First-principles data

r2SCAN+rVV10 predicts that the (100) surface of LiBi in P4/mmm has a surface formation energy of 0.6 J/m2.
DFT (r2SCAN) gives an A15 Ta3Au(211) slab a surface formation energy of 2.4 J/m2.
DFT (r2SCAN) predicts that a B1 Fe4 Lu1(11-21) slab in P6/mmm has a surface formation energy of 2.5 J/m2.
DFT (r2SCAN) predicts that a B4 Mo5 V1(121) slab in P4/m has a surface formation energy of 3.0 J/m2.
DFT (r2SCAN) predicts that a Cd1 Sn1 Tb1(11-21) slab in P6_3/mmc has a surface formation energy of 1.0 J/m2.
DFT (r2SCAN) predicts that the (211) surface of ZrIn in P4/mmm has a surface formation energy of 1.5 J/m2.
DFT (r2SCAN) gives the (101) surface of Fe2Pt3Al in P4/mmm a surface formation energy of 2.0 J/m2.
r2SCAN+rVV10 gives the (312) surface of Ca5Au2 in C2/c a surface formation energy of 0.7 J/m2.
DFT (r2SCAN) gives the (010) surface of LiLa2NbO6 in P21/c a surface formation energy of 1.0 J/m2.
DFT (r2SCAN) gives a Hf2 N3 Sc2(101) slab in C2/m a surface formation energy of 1.7 J/m2.
r2SCAN+rVV10 predicts that a Cs1 Li1 O2 Zn1(001) slab in I-4m2 has a surface formation energy of 0.5 J/m2.
DFT (r2SCAN) predicts that a Nb5 O15 Sr3(110) slab in P4/mbm has a surface formation energy of 1.1 J/m2.
DFT (r2SCAN) predicts that the (100) surface of BaSb8 in P-1 has a surface formation energy of 0.3 J/m2.
DFT (r2SCAN) predicts that an ordered Ga0.75Al0.25Bi(100) slab in P-43m has a surface formation energy of 0.5 J/m2.
r2SCAN+rVV10 predicts that a Cu2 Hg1 Se3 Sn1 Te1(100) slab in Cm has a surface formation energy of 0.5 J/m2.
DFT (r2SCAN) predicts that a Ba1 Mn2 P2(001) slab in I4/mmm (remark: may be polar) has a surface formation energy of 1.3 J/m2.